Simulation summary

Formula, Case, Functional, Remark, Result
perovskite SrZrO3 with 1 Al substituting for Zr and 1 H interstitial per 8 formula units, "lowest-energy configuration found, zero stress, space group P1", r2SCAN+rVV10, not checked against measurements, maximum oxygen offset with respect to its site in the ideal structure 0.70 Å; mean distance between hydrogen and its coordinating neighbours 0.990 Å; smallest nearest-neighbor distance around H 0.990 Å; effective number of neighbours coordinating hydrogen 1
"Zn-substituted SrZrO3 perovskite (1 Zn replacing Zr, 1 O vacancy, 8-f.u. cell)", "lowest-energy configuration found, zero stress, space group P1", r2SCAN+rVV10, not checked against measurements, maximum oxygen offset with respect to its site in the ideal structure 0.51 Å
perovskite-phase BaZrO3 with Mg occupying 1 of the Ba sites in 8 formula units, "stress-free, space group Amm2", r2SCAN+rVV10, not checked against measurements, maximum oxygen offset with respect to its site in the ideal structure 0.45 Å
anatase TiO2 supercell of 16 formula units with 1 Gd and 1 Ta substituting for Ti, "lowest-energy configuration found, zero stress, space group P1", r2SCAN+rVV10, not checked against measurements, maximum oxygen offset with respect to its site in the ideal structure 0.29 Å
anatase TiO2 supercell of 16 formula units with 3 Ta and 1 Li substituting for Ti, "energetically preferred among the configurations studied, mechanically free, space group No. 25 (Pmm2)", r2SCAN+rVV10, not checked against measurements, maximum oxygen offset with respect to its site in the ideal structure 0.25 Å